DFT results

Crystal, Space group, Case, Theory, Remark, Result
amorphous In2O3 (a-In2O3), -, "O atom (bonded to 3 In; 2.83 Å from the defect) at an O vacancy (charge +2; the missing O was bonded to 3 In; nearest metals In at 2.4 Å, In at 2.6 Å, In at 2.8 Å, In at 3.8 Å and In at 3.9 Å)", r2SCAN meta-GGA, such values missed their lab check; a learned potential made the glass, C_Q (e²qQ/h) of ¹⁷O 5.45 MHz; η (EFG) 0.18
Ta grown pseudomorphically on Ir(100), -, 2 ML thick, r2SCAN+rVV10, -, "vacuum level relative to the Fermi level 5.13 eV; shortest interfacial bond length to substrate Ir 2.83 Å; Bader charge q per atom, first atomic layer 0.71 e; surface-layer spin moment per atom, magnitude, from Hirshfeld analysis 0.00 μB; d-band center of the topmost atomic layer (EF = 0) 1.15 eV"
bare TiN(100), -, "reaction Hf(NMe2)4 → C8H23HfN4* + H* (by C-H scission, on the surface's metal atoms; Hf(NMe2)4 = tetrakis(dimethylamido)hafnium) at a full inhibitor layer of aniline (bound by aniline → C6H6N* + ½ H2; 4.5 per nm²), 1.78 nm² cell", optB88-vdW//r2SCAN+rVV10, "not checked against measurements; from a constrained structure, not a true saddle; its electronic state is in doubt", activation energy Ea referenced to the adsorbed state 3.45 eV
"AlEt3 adsorbed on fluorinated wurtzite ZnO(10-10), with 11.9 F per nm²", -, "non-dissociative adsorption, θ = 0.75 nm⁻²", ωB97M-V//r2SCAN+rVV10, "not checked against measurements; counts from the monomer, though the vapour can be largely dimers; the surface is metastable, as it has a lower form; a bond of the surface opens", "adsorption energy, negative when adsorption is favourable -1.81 eV"
MoSi2, I4/mmm, "free-standing 0.68 nm thick (110) film, 3 atomic layers, with 5.6 O atoms/nm² adsorbed in an ordered layer on the top face", PBEsol on rescaled r2SCAN geometries, -, DOS at EF per conductor atom 0.397 states/(eV atom)
V, Im-3m, "O migration by the interstitial mechanism, under 1 bar each of H2O and H2, as if the solution stayed dilute and no compound formed", RPBE + harmonic transition-state theory on rescaled r2SCAN geometries and vibrations, "the same calculation in r2SCAN missed its lab check on diffusivities; run without spin, though r2SCAN would give the crystal moments; beyond the dilute limit, so only a formal value", log₁₀[Φ/(atoms m⁻¹ s⁻¹)] at 100 °C 27.4; log₁₀[Φ/(atoms m⁻¹ s⁻¹)] at 400 °C 24.3; log₁₀[Φ/(atoms m⁻¹ s⁻¹)] at 800 °C 23.0
gas-phase ion-pair formation e⁻ + ZnMe(hmds) → Zn(hmds)⁺ + CH3⁻ + e⁻, -, hmds: bis(trimethylsilyl)amido, PBE0-D3(BJ)//ωB97X-D3(BJ), not checked against measurements, minimum energy thermochemically required for the reaction at 0 K 10.49 eV
"HfO2:La,Gd (antipolar Pbca, La = 6.25% of cations, Gd = 6.25% of cations, compensating V_O = 3.12% of O sites)", -, "σ = 0, single SQS configuration, Hf28La2Gd2O62", r2SCAN+rVV10, not checked against measurements, "shortest edge length of the pseudo-cubic unit cell 5.106 Å; second-longest pseudocubic lattice parameter 5.118 Å; max(apc, bpc, cpc) 5.235 Å"
dissociation of adsorbed Mo(CO)2 into adsorbed Mo(CO) and CO on the Si-terminated Mo3Si(110) surface, -, -, harmonic transition-state theory on r2SCAN+rVV10//rev-vdW-DF2, "the same calculation in rev-vdW-DF2 missed its lab check on barriers; no saddle, as the path falls straight to the products", "log10(kf/s⁻¹) at 200 °C 7.7; log10(kf/s⁻¹) at 300 °C 8.5; log10(kf/s⁻¹) at 400 °C 9.0; 300 °C reverse rate constant per site at unit coverages, log10(k/s⁻¹) 9.9"
bare Mo(110) surface, -, "reaction tBuCOOH → C5H9O2* + H* (by C-H scission; tBuCOOH = pivalic acid), 1.12 nm² supercell", optB88-vdW//r2SCAN+rVV10, r2SCAN+rVV10 missed its lab check on barriers, activation energy Ea referenced to the adsorbed state 0.98 eV; TS energy relative to separated reactants -0.95 eV
gallium antimonide, -, "B-on-Sb substitution (BSb), q = -2, without phonon-carrier scattering", HSE06 (partly with r2SCAN force constants) + T-matrix and Boltzmann transport, the same calculation in r2SCAN missed its lab check on dopants that give free carriers; the defect's scattering is probably a little low, defect concentration for a 10% reduction in lattice thermal conductivity at 300 K 1.4e+19 cm⁻³; defect concentration for a 50% reduction in lattice thermal conductivity at 300 K 2e+20 cm⁻³
amorphous InGaZnO4 (a-InGaZnO4), -, "O atom (bonded to 2 In and 1 Zn; to 2 In and 2 Zn without the defect; 2.66 Å from the defect) at an O vacancy (charge +2; the missing O was bonded to 3 In and 1 Ga; nearest metals In at 2.2 Å, Ga at 2.4 Å, In at 2.4 Å, In at 2.6 Å and Ga at 3.4 Å)", r2SCAN meta-GGA, "not checked against measurements; a learned potential made the glass; without the cell's charged background, about 0.2 eV higher per unit of positive charge; with the core hole its sign may differ", initial-state O 1s core-level binding energy shift relative to the O average in the defect-free film -0.36 eV; initial-state O 1s core-level binding energy shift relative to the same atom in the defect-free structure 0.20 eV
HfZrO4, Pc, "Y on Hf's site next to interstitial H, polar orthorhombic phase, Hf and Zr in alternate (001) planes, charge -2, C1 symmetry, local vibrational mode: the highest of 3", r2SCAN meta-GGA, -, deuterium isotopic shift Δν in the harmonic approximation (D substituted for the defect H) -423.1 cm⁻¹; harmonic H/D frequency ratio with the defect's H replaced by D 1.397
tantalum nitride, "P-6m2, hexagonal", "WC-type phase, hydrostatically compressed to 4 GPa, then stretched along [0001], other stresses kept at their preload values, stress and strain measured from the preloaded state", r2SCAN meta-GGA, not checked against measurements; in r2SCAN an instability sets in before the peak, "theoretical tensile strength, taken at the first true-stress peak 126.4 GPa; engineering strain corresponding to the ideal tensile strength 32.5 %"
the gas-phase reaction Zr(NH2)3(NMe2) → Zr(NH2)2(NMe2) + NH2, -, -, PBE0-D3(BJ), -, Zr-N bond length to the leaving ligand in the reactant 2.056 Å; Wiberg-Mayer bond order to the leaving group (total) 0.99; relaxed bond stiffness (inverse compliance) of the bond being cleaved 276 N/m; Bader charge of the leaving ligand in the reactant -0.63 e; electronic dissociation energy to frozen fragments 438 kJ mol⁻¹
amorphous gallium-zinc oxide (2:1 Ga:Zn), -, "O atom (bonded to 2 Ga and 1 Zn; 3.67 Å from the defect) at interstitial H (charge +1; as a hydroxyl; nearest metals Ga at 2.4 Å, Zn at 2.5 Å, Ga at 2.7 Å, Ga at 2.8 Å and Zn at 2.8 Å)", r2SCAN meta-GGA, "not checked against measurements; a learned potential made the glass; without the cell's charged background, about 0.2 eV higher per unit of positive charge; with the core hole its sign may differ", initial-state O 1s core-level binding energy shift relative to the O average in the defect-free film 0.47 eV; initial-state O 1s core-level binding energy shift relative to the same atom in the defect-free structure 0.24 eV